Calculated properties

Within r²SCAN+rVV10, Au$_2$Bi$_6$PtRh (P2$_1$/c) is found to have a nearest-neighbour bond length d(Rh–Bi) of 2.73 angstrom, a nearest-neighbour bond length d(Pt–Bi) of 2.77 angstrom and a nearest-neighbour bond length d(Au–Bi) of 2.84 angstrom.
K4EuGe2Se6 (C2) was studied in r²SCAN+rVV10, where its m$_n$* at 7° to the bc-plane normal equals 0.66 m₀, its electron m* (∥ b) equals 0.78 m₀ and its effective electron mass at 7° to the c direction equals 1.7 m₀.